Task: estimate the HSE06 ΔSCF on r2SCAN+rVV10 geometries result for a Hf atom (in C6H17HfN3; bonded to 3 N and C, and to 2 O of the surface) of the adsorbed product of the step O-Hf(NMe2)3* + O → O-Hf(NMe2)2(NMeCH2)* + OH (earlier: Hf(NMe2)4 binds at O-H and loses NMe2 as HNMe2) on monoclinic HfO₂(1̄11) hydroxylated to 2.3 bridged and 2.3 terminal OH groups/nm² (adsorbed at a surface density of 0.76 × 10¹⁴ per cm²) (remark: its lab check passed, but had no case like this; its calibration, in a metal, may not carry over; the product may have lower forms; less sure for a transition metal in a compound).
Answer: Hf 4f7/2 binding energy (referenced to the vacuum level of the adsorbate-free surface, calibrated to one measured line) 20.56 eV